Calculated properties

With r2SCAN+rVV10//rev-vdW-DF2, we obtain for CH3CH2I/Ru(0001) (methylcyclopentadienyl precoverage 1.9 nm⁻²) (A = 1.59 nm²) (remark: the same calculation in rev-vdW-DF2 missed its lab check on clean surfaces; the clean surface's cell may differ in width) an adsorption energy relative to that on the clean surface (positive = destabilized) of 0.27 eV.